Calculated properties

Crystal  Space group  System  Theory  Remark  Result
Pd(SeO3)2  P21/c, No. 14  at T = 600 K  r2SCAN  -  third-order anharmonic force in classically sampled thermal configurations as a percent of the harmonic force 20; percentage share of four-phonon interactions in the scattering of heat-conducting phonons 14; percentage contribution of tunneling to thermal conductivity 7
layered perovskite RbLaNb2O7  Imma, No. 74  holes  HSE06 + SOC  The holes are so heavy that they may hop rather than move in bands, which the calculation assumes  Seebeck coefficient S at T = 900 K and doping concentration 1e+18 cm⁻³ 848 μV K⁻¹; Seebeck coefficient S at T = 900 K and doping concentration 1e+19 cm⁻³ 650 μV K⁻¹; Seebeck coefficient S at T = 900 K and doping concentration 1e+20 cm⁻³ 452 μV K⁻¹; Seebeck coefficient S at T = 900 K and doping concentration 1e+21 cm⁻³ 256 μV K⁻¹
MgCdSi2P4  I-4, No. 82  -  r2SCAN  -  highest linear electro-optical (Pockels) coefficient 3.38 pm/V; maximum n³r 86.1 pm/V; largest electro-optic n³r normalised to the permittivity along the field 7.80 pm/V
Ga7AlP8  F-43m, No. 216  -  r2SCAN  -  root-mean-square displacement of Ga along one axis at 0 K 0.042 Å; root-mean-square displacement of Al along one axis at 0 K 0.050 Å; root-mean-square displacement of P along one axis at 0 K 0.046 Å
Ca2Ti2O5Se2  C2/m  -  r2SCAN  -  static εr 48.0
La2Zr2O5Se2  I4/mmm, No. 139  at T = 300 K  r2SCAN  -  lattice thermal conductivity (κl) along [100] 8.8 W/m-K; lattice contribution to the b-axis thermal conductivity 8.8 W/m-K; lattice part of the thermal conductivity along c 2.9 W/m-K
Na3ScBr6  P-31c, No. 163  -  r²SCAN+rVV10  -  ω_max 292 cm^-1; average phonon frequency ⟨ω⟩ 123 cm^-1; ΘD from the first moment of the phonon DOS 235 K; max. phononic bandgap width 41 cm^-1; zero-point energy correction 22.8 meV per atom; mass-specific isochoric heat capacity at 298 K 0.405 J/g·K
NbS2F2  P-1, No. 2  -  r²SCAN+rVV10  -  F rms displacement from equilibrium along a, ⟨u_a²⟩^(1/2), at 298 K 0.098 Å; u_rms(F) along b at 298 K 0.094 Å; u_rms,∥c(F, 298 K) 0.111 Å
BeCdSn2P4  I-4, No. 82  holes  r²SCAN + SOC  -  Seebeck coefficient S at T = 300 K and doping concentration 1e+18 cm⁻³ 466 μV K⁻¹; Seebeck coefficient S at T = 300 K and doping concentration 1e+19 cm⁻³ 277 μV K⁻¹; Seebeck coefficient S at T = 300 K and doping concentration 1e+20 cm⁻³ 121 μV K⁻¹; Seebeck coefficient S at T = 300 K and doping concentration 1e+21 cm⁻³ 49 μV K⁻¹
D022 HfAl3  -  -  r2SCAN  -  electron-phonon coupling parameter λep 0.21; relative contribution of the three lowest phonon branches to λ 33 %; critical temperature for superconductivity 0.00 K; Tc^aniso 0.00 K; electronic heat capacity coefficient renormalised by electron-phonon coupling 3.3 mJ/(K² mol of formula units); electronic density of states N(EF) for both spin directions 0.29 per eV per atom
Cd2OSe  I-42d, No. 122  -  r2SCAN  -  average phonon frequency ⟨ω⟩ 185 cm^-1; ΘD from the first moment of the phonon DOS 356 K; max. phononic bandgap width 171 cm^-1; zero-point energy correction 34.5 meV per atom; mass-specific isochoric heat capacity at 298 K 0.285 J/g·K
Cs2PdH4  P42/mnm, No. 136  electrons  r²SCAN + SOC  -  Seebeck coefficient S at T = 300 K and doping concentration 1e+18 cm⁻³ -557 μV K⁻¹; Seebeck coefficient S at T = 300 K and doping concentration 1e+19 cm⁻³ -361 μV K⁻¹; Seebeck coefficient S at T = 300 K and doping concentration 1e+20 cm⁻³ -179 μV K⁻¹; Seebeck coefficient S at T = 300 K and doping concentration 1e+21 cm⁻³ -66 μV K⁻¹
BiGaTe  Cm, No. 8  -  r²SCAN+rVV10 and r²SCAN  -  maximum longitudinal piezoelectric stress coefficient 0.35 C/m²; maximum longitudinal piezoelectric strain constant 13.3 pC/N; largest shear piezoelectric strain coefficient 16.9 pC/N; hydrostatic charge coefficient dh (absolute value) 10.2 pC/N; maximum g33 over all directions 147 mV m/N; largest squared electromechanical coupling coefficient for thickness vibration 4.7 %
orthorhombic antiperovskite Ca3PN  -  at T = 600 K  r2SCAN  -  lattice thermal conductivity along the a axis within a single 100 nm grain 1.5 W/m-K; phonon thermal conductivity in the b direction inside one 100 nm grain 1.8 W/m-K; phonon thermal conductivity in the c direction inside one 100 nm grain 1.7 W/m-K
ThAgPO  P4/nmm, No. 129  -  r2SCAN  -  ΔHf -2.07 eV per atom
Sn3PS4F3  R3  -  r2SCAN  -  average frequency weighted by the Sn partial VDOS 105 cm^-1; average frequency weighted by the P partial VDOS 401 cm^-1; average frequency weighted by the S partial VDOS 231 cm^-1; average frequency weighted by the F partial VDOS 222 cm^-1
SrGeSeO6  P312, No. 149  -  r2SCAN  -  root-mean-square displacement of Sr along one axis at 0 K 0.041 Å; root-mean-square displacement of Ge along one axis at 0 K 0.034 Å; root-mean-square displacement of Se along one axis at 0 K 0.032 Å; root-mean-square displacement of O along one axis at 0 K 0.053 Å
ZrSi2  Cmcm, No. 63  -  r2SCAN  -  average on-site harmonic force constant for zirconium 222 N/m; average on-site harmonic force constant for silicon 148 N/m
spinel CoFe2O4  Fd-3m  at 300 K  r²SCAN+U  -  frequency below which phonons contribute 50% of κL 61 cm^-1; frequency below which phonons contribute 90% of κL 154 cm^-1
BiNiIO6  P-31c, No. 163  -  r2SCAN  -  u_rms,∥c(O, 298 K) 0.094 Å; rms displacement of O perpendicular to c at 298 K 0.086 Å
bulk Janus 3R-MoSeS  -  at T = 300 K  r²SCAN+rVV10  -  lattice component of thermal conductivity (κl) 47 W/m-K; κ_lat without phonon-isotope scattering 53 W/m-K; lattice thermal conductivity at a crystallite size of 100 nm 19 W/m-K; lattice contribution to the thermal diffusivity 25 mm²/s; isochoric heat capacity per unit volume 1.89 MJ/(m³ K); anharmonic phonon line width in % of frequency (heat-capacity-weighted average) 0.24
Co2(SO4)3  R-3c, No. 167  -  r²SCAN+U  has imaginary modes; without LO-TO splitting  highest phonon wavenumber at q = 0 (without LO–TO splitting) 1222 cm^-1
RbBe2(BO3)F2  R32, No. 155  at T = 300 K  r2SCAN  -  frequency below which phonons contribute 50% of κL 265 cm^-1; frequency below which phonons contribute 90% of κL 577 cm^-1
Ba3Te2O9  P63/mmc, No. 194  electrons  r²SCAN + SOC  -  Seebeck coefficient S at T = 600 K and doping concentration 1e+18 cm⁻³ -496 μV K⁻¹; Seebeck coefficient S at T = 600 K and doping concentration 1e+19 cm⁻³ -301 μV K⁻¹; Seebeck coefficient S at T = 600 K and doping concentration 1e+20 cm⁻³ -124 μV K⁻¹
Sr2RhTaO6  I4/m, No. 87  holes  HSE06 + SOC  -  peak τ-scaled power factor σS²/τ at 300 K 22 ×10¹⁰ W/(m K² s); peak τ-scaled power factor σS²/τ at 600 K 46 ×10¹⁰ W/(m K² s); peak τ-scaled power factor σS²/τ at 900 K 62 ×10¹⁰ W/(m K² s)
FeVF6  R-3  at 600 K  r²SCAN+U  -  lattice thermal conductivity (κl) along [100] 3.5 W/m-K; lattice contribution to the b-axis thermal conductivity 3.5 W/m-K; lattice part of the thermal conductivity along c 4.9 W/m-K
CuGaTeS  I212121, No. 24  -  HSE06  -  ion-clamped dielectric constant 8.11; index of refraction 2.85; double refraction 0.022; reflectance in the transparent region below the gap 0.231; electronic polarizability αe 15.3 Å³ per formula unit
trirutile V2WO6  -  at T = 300 K  r²SCAN+U  -  lattice component of thermal conductivity (κl) 10 W/m-K; κ_lat without phonon-isotope scattering 10 W/m-K; lattice thermal conductivity at a crystallite size of 100 nm 6.8 W/m-K; lattice contribution to the thermal diffusivity 3.6 mm²/s; isochoric heat capacity per unit volume 2.91 MJ/(m³ K); anharmonic phonon line width in % of frequency (heat-capacity-weighted average) 1.9
CaNb2O6  C2/m, No. 12  holes  r²SCAN + SOC  -  Seebeck coefficient S at T = 300 K and doping concentration 1e+18 cm⁻³ 642 μV K⁻¹; Seebeck coefficient S at T = 300 K and doping concentration 1e+19 cm⁻³ 444 μV K⁻¹; Seebeck coefficient S at T = 300 K and doping concentration 1e+20 cm⁻³ 252 μV K⁻¹; Seebeck coefficient S at T = 300 K and doping concentration 1e+21 cm⁻³ 108 μV K⁻¹
Sc2SnTe4  C2/m  -  r²SCAN+rVV10  -  cell volume per atom 31.8 Å³/atom
BS2F3  C2/c, No. 15  holes  r²SCAN + SOC  -  Seebeck coefficient S at T = 600 K and doping concentration 1e+18 cm⁻³ 756 μV K⁻¹; Seebeck coefficient S at T = 600 K and doping concentration 1e+19 cm⁻³ 558 μV K⁻¹; Seebeck coefficient S at T = 600 K and doping concentration 1e+20 cm⁻³ 360 μV K⁻¹; Seebeck coefficient S at T = 600 K and doping concentration 1e+21 cm⁻³ 167 μV K⁻¹
Cu2NiSnO4  P2/m, No. 10  at T = 600 K  r²SCAN+U  -  frequency below which phonons contribute 50% of κL 48 cm^-1; frequency below which phonons contribute 90% of κL 183 cm^-1